Computed values

An inhibitor layer of bis(dimethylamino)dimethylsilane (bound by SiMe2(NMe2)2 + H* → SiC4H12N* + C2H7N) on disordered RuO2 layer on Ru(0001), with 3.8 OH per nm² (a model of ruthenium's native oxide) (1.57 nm² cell) was studied in rev-vdW-DF2//r2SCAN+rVV10 (remark: r2SCAN+rVV10 missed its lab check on layers' densities and losses; its electronic state is in doubt; one patch of a glass that a learned potential made), where its saturated surface coverage, with filling stopped when sites run out or the energy gain per further molecule is more than 1.3 eV below that of the first equals 2.5 molecules per nm². An inhibitor layer of aniline (bound by aniline + OH* → C6H6N* + H2O) on non-crystalline SiO₂ with 4.1 surface OH groups per square nanometer (supercell area of 1.45 nm²) was studied in ωB97M-V//r2SCAN+rVV10 (remark: r2SCAN+rVV10 missed its lab check on layers' densities and losses; one patch of a glass that a learned potential made; the full layer is unfavourable at 200 °C and 100 Pa; the slab has a lower form; this layer may not form), where its saturated surface coverage, with filling stopped when sites run out or the energy gain per further molecule is more than 0.5 eV below that of the first equals 3.4 molecules per nm². An inhibitor layer of (dimethylamino)trimethylsilane (bound by SiMe3(NMe2) → SiC5H14N* + ½ H2) on bare TiN(100) (1.78 nm² cell) was studied in optB88-vdW//r2SCAN+rVV10 (remark: r2SCAN+rVV10 missed its lab check on layers' densities and losses; its electronic state is in doubt; this layer may not form), where its saturated surface coverage, with filling stopped when sites run out or the energy gain per further molecule is more than 0.5 eV below that of the first equals 2.2 molecules per nm². Within RPBE//r2SCAN+rVV10, an inhibitor layer of pivalic acid (bound by tBuCOOH → C5H9O2* + ½ H2) on bare Ru(0001) slab (supercell area of 1.57 nm²) (remark: r2SCAN+rVV10 missed its lab check on layers' densities and losses) is found to have a saturated surface coverage, with filling stopped when sites run out or the energy gain per further molecule is more than 1.3 eV below that of the first of 2.5 molecules per nm².